First-principles data

Na2Cu4S3 [No. 12]; DFT (r2SCAN); bulk modulus: 56 GPa
Ta2Ni9Sn [P4/mmm]; DFT (r2SCAN); bulk modulus: 213 GPa